First-principles data

Ga5P2As3 in Imm2 by PET-OMAD-S+D3(BJ) (machine-learned potential) -> formation enthalpy -0.31 eV per atom
La3In5 in Cmcm, no. 63, Sn-for-In substitution (site 3 of 3), 1 out of 20 by OFR2 -> DOS within ~0.4 eV of EF 0.700 states/eV per atom
Ca2AgSbS4 in P2/m, no. 10 by PET-OMAD-S (machine-learned potential) -> cell volume per atom 21.5 Å^3/atom
Ga2TeSe4 in C2/m, no. 12 by DFT-LDA -> computed energy gap 0.79 eV
ZrAu2Al in Fm-3m, no. 225 by EAM (force field) -> cell volume per atom 19.4 Å^3/atom
ordered Ge1.5Si1.5N4 in R3, no. 146, Bi-for-Ge substitution, 1 out of 6 by N12 (remark: doubtful: it includes the strain energy of another functional's geometry) -> energy of substitution 4.82 eV
Cs2LiMnH6 in P-3m1, no. 164 by HSE06 hybrid DFT -> computed gap between the highest occupied and lowest unoccupied levels 2.667 eV, maximum site-projected spin moment 1.635 Bohr magnetons
ordered Sn0.5Ge0.25Si0.25 in P21/m, no. 11, (0 0 1) face, 7.0 Å layer with hydrogen surface passivation by HSE12s -> ionization potential (IP) 4.99 eV